PBE+D3(BJ) gives a two-dimensional crystal of lead cadmium telluride (PbCdTe<sub>2</sub>) [R3m] (2-layer slab) (remark: doubtful) a VBM depth below vacuum of 5.0 eV.